DFT results

We ran AM05 on Au5Sn (R32) and found that its density of states within about 0.4 eV of the Fermi level is 0.263 states/eV per atom.